Calculated properties

* orthorhombic Y₂TiO₅: r²SCAN thermal pressure at 300 K (a) 2.9 MPa/K, thermal pressure at 300 K (b) 3.8 MPa/K, thermal pressure at 300 K (c) 2.9 MPa/K
* corundum-type Mg₄Ta₂O₉: r²SCAN thermal pressure at 300 K (a) 3.9 MPa/K, thermal pressure at 300 K (b) 3.9 MPa/K, thermal pressure at 300 K (c) 3.8 MPa/K
* BaAu2O4 in I41/a: r²SCAN thermal pressure at 300 K (a) 2.3 MPa/K, thermal pressure at 300 K (b) 2.3 MPa/K, thermal pressure at 300 K (c) 2.5 MPa/K
* SrCo₆O₁₁ in P6₃/mmc: r²SCAN+U thermal pressure at 300 K (a) 3.9 MPa/K, thermal pressure at 300 K (b) 3.9 MPa/K, thermal pressure at 300 K (c) 4.7 MPa/K
* Ta₃N₅ (tritantalum pentanitride) in Cmcm: r²SCAN thermal pressure at 300 K (a) 3.4 MPa/K, thermal pressure at 300 K (b) 2.4 MPa/K, thermal pressure at 300 K (c) 3.5 MPa/K
* Nb₅B₆ in Cmmm: r²SCAN thermal pressure at 300 K (a) 3.9 MPa/K, thermal pressure at 300 K (b) 4.5 MPa/K, thermal pressure at 300 K (c) 4.4 MPa/K
* SrAl2O4 in P63: r²SCAN thermal pressure at 300 K (a) 1.4 MPa/K, thermal pressure at 300 K (b) 1.4 MPa/K, thermal pressure at 300 K (c) 1.4 MPa/K
* ZrGe (zirconium monogermanide) in Pnma: r²SCAN thermal pressure at 300 K (a) 3.7 MPa/K, thermal pressure at 300 K (b) 3.8 MPa/K, thermal pressure at 300 K (c) 3.4 MPa/K